| Compound | Case | Method | Remark | Result |
|---|---|---|---|---|
| vacuum-separated HfO2 (001) slab containing 6 cation layers and constructed from the monoclinic structure (space group P21/c) | with 3 H2O taken up on each face per 26 Å² cell | LDA on r²SCAN+rVV10 geometries | the same calculation in r2SCAN+rVV10 missed its lab check | surface energy (mean of both faces, relative to the crystal and free H2O at 0 K) -1.06 J/m²; energy change from the bare film (per H2O taken up, negative if favorable) -1.673 eV |
| vacuum-separated ZrO2 (010) slab containing 6 cation layers and constructed from the monoclinic structure (space group P21/c) | with 2 NH3 taken up on each face per 27 Å² cell | one-shot HSE06 on r²SCAN+rVV10 orbitals and geometries | not checked against measurements | surface energy (mean of both faces, relative to the crystal and free NH3 at 0 K) 0.76 J/m²; energy relative to the bulk monoclinic (P21/c) phase and free NH3 at 0 K 213.1 meV per cation; energy change from the bare film (per NH3 taken up, negative if favorable) -0.444 eV |
| Pca2_1 Hf0.5Zr0.5O2 (011) slab in vacuum (4 cation layers) | polar axis c, Hf and Zr in alternate planes, with 1 × (F⁻ added on the positive face and O replaced by F on the negative face) per 37 Å² cell | r²SCAN+rVV10 | not checked against measurements | surface energy (mean of both faces, relative to the crystal and free HF and H2O at 0 K) 1.09 J/m²; energy relative to the bulk monoclinic (P21/c) phase and free HF and H2O at 0 K 676.2 meV per cation; energy of the crystal that it was cut from relative to the bulk monoclinic (P21/c) phase 38.7 meV per cation; energy change from the bare film (per pair of charges put on the faces, taking up HF and giving off H2O, negative if favorable) -4.368 eV; vacuum level at the polarization's positive face minus that at its negative face 1.87 eV; change in ionisation energy from the bare film (from the bulk band edge, mean of both faces) 1.11 eV |